At the r²SCAN level, SrMgTiO4 [Pnma] shows a crystal density of 4.52 g/cm^3 and an atomization energy per atom of 5.95 eV/atom. According to RPBE, LiTl2LuF6 [No. 225] (compare: mixture) has a GGA-RPBE energy gap of 4.67 eV.